r²SCAN+rVV10 predicts that MoCl4 in Immm has a total magnetic moment per atom of 0.20 μB per atom. DFT-r2SCAN predicts that NiFeKAs2 in P4/nmm has a total magnetic moment per atom of 0.00 μB per atom. r²SCAN+U gives KFeGeO4 in P63 a total magnetic moment per atom of 0.00 μB per atom. r²SCAN+U+rVV10 gives FeCuCl6 in P-1 (remark: the magnetic order is undecided) a total magnetic moment per atom of 0.38 μB per atom. DFT-r2SCAN predicts that ZnNi2NbSb2 in I-42d has a total magnetic moment per atom of 0.09 μB per atom. DFT-HSE06 gives CaMgGe in Pnma a total magnetic moment per atom of 0.00 μB per atom. DFT-r2SCAN predicts that FeMnLaS4 in I222 has a total magnetic moment per atom of 0.00 μB per atom. DFT-r2SCAN predicts that TaTl2RbS4 in Ama2 has a total magnetic moment per atom of 0.00 μB per atom. r²SCAN+D4 gives (PH3S)(PH3Se) in R3m a total magnetic moment per atom of 0.00 μB per atom. DFT-r2SCAN predicts that Cs7Co2Cl6F5 in P4/mmm has a total magnetic moment per atom of 0.00 μB per atom. DFT-PBE gives Zn2(PO4)(OH) in P-1 a total magnetic moment per atom of 0.00 μB per atom. r²SCAN+rVV10 gives FeOBr in Pmmn a total magnetic moment per atom of 0.00 μB per atom. DFT-r2SCAN predicts that Bi4V3CsSe in P6/mmm (remark: the magnetic order is undecided) has a total magnetic moment per atom of 0.14 μB per atom. DFT-r2SCAN predicts that Ni2Gd7B4C7 in I4/mmm has a total magnetic moment per atom of 2.48 μB per atom. DFT-PBE predicts that HfGeS in P4/nmm has a total magnetic moment per atom of 0.00 μB per atom. DFT-r2SCAN gives Co2SrH7 in Cmmm a total magnetic moment per atom of 0.00 μB per atom.